{"formula": "ZrHfO₄", "sg": "P2₁", "case": "B-for-Hf substitution, ordered phase of the alloy", "xc": "G0W0@r2SCAN + r2SCAN relaxation energies", "remark": "the carriers may be the host's own; a charge may not be stable; the host's gap may be too narrow; the carriers probably lie mostly on the host's atoms; not converged with the cell's size; not checked against measurements", "(2+/3+) charge transition level above the VBM [eV]": 0.85}
{"formula": "a-ZrO₂ between platinum (111) contacts", "case": "Zr atom (bonded to 7 O at 2.06 to 2.40 Å; 4.8 Å into the amorphous ZrO2 from the electrode's outer plane) in a stack", "xc": "r2SCAN ΔSCF", "remark": "atoms' shifts narrowly missed their lab check; one small model of the interface; the shift's zero is unsure by a few tenths of an eV", "core-level shift (CLS) of Zr 3d from its mean binding energy in amorphous ZrO₂ between 3 and 5.5 Å from the metal [eV]": 0.11}
{"formula": "the second transition state in the aqueous cleavage of the Si-Si bond of SiF-Si across the dimer of a nine-atom cage cut from Si(100) and capped with H (a cluster model of silicon) by OH⁻", "case": "3 further explicit waters, etchant at 1 mol/L, associative path; at this point: Si-Si breaks", "xc": "B3LYP-D4/C-PCM", "d(Si–Si) for the bond to the leaving group [angstrom]": 3.190, "absolute value of the imaginary frequency [1/cm]": 49}
{"formula": "one Ir atom on suspended graphene with a hexa-vacancy comprising one hexagonal ring", "xc": "r2SCAN+rVV10", "remark": "this method missed its lab check", "binding energy at the most stable site, relative to the free atom (positive = bound) [eV]": 8.29, "energy relative to bulk Ir at its deepest site [eV]": -0.71, "energy at the most stable site relative to an adatom on the pristine sheet [eV]": -7.10}
{"formula": "clean germanium (001) 2×1 surface under an equibiaxial in-plane strain of −3.0%", "case": "reaction BH3(g) → BH2* + H* (dissociative adsorption) at the two atoms of one dimer (bare Ge and bare Ge), 2.41 nm² slab cell", "xc": "r2SCAN+rVV10", "d(B–Ge) at the TS (bond formed) [angstrom]": 2.02, "d(H–Ge) at the TS (bond formed) [angstrom]": 1.58, "transition-state interatomic distance of the B–H bond broken in the reaction [angstrom]": 1.90, "lower bound on the imaginary vibrational wavenumber of the transition state [1/cm]": 390}
{"formula": "gaseous CCl2Br", "case": "name: bromodichloromethyl radical", "xc": "ωB97M-V//ωB97X-D3(BJ)", "remark": "not checked against measurements", "vertical IE [eV]": 8.33, "vertical electron affinity EA_v [eV]": 0.91, "EA_ad [eV]": 2.10, "vertical photodetachment energy of the anion [eV]": 3.20}
{"formula": "adsorbed NH on a bare monoclinic ZrO₂ (-111) surface", "case": "molecularly adsorbed at 0.75 per nm²", "xc": "r2SCAN+rVV10", "energy cost of deforming the surface to its adsorbed geometry [eV]": 0.51, "adsorbate distortion energy [eV]": 0.01, "interaction energy of adsorbate and substrate frozen in their adsorbed geometries [eV]": -2.91, "dispersion component of the adsorption energy from the nonlocal correlation functional [eV]": -0.13, "zero-point vibrational energy difference upon adsorption [eV]": 0.22, "ω_max of the adsorbate (harmonic) [1/cm]": 3468}
{"formula": "interstitial H in amorphous In-Ga-Zn oxide (In:Ga:Zn = 1:4:1)", "case": "174-atom sample no. 3", "xc": "DD-PBE0", "remark": "a learned potential made the glass; the activation energy is too high, to judge by measurements", "activation energy for long-range migration out of the deepest trap site, charge +1 [eV]": 1.37}